[HISS] monoclinic hafnium oxide (space group P21/c, no. 14), Sc substituting for Hf, spin-polarized, total moment 2 μB at charge state +1 and 1 μB at charge state 0 (remark: the same atoms are lower as another defect; such values missed their lab check): vertical emission energy if radiative (electron capture at charge +1) = 4.32 eV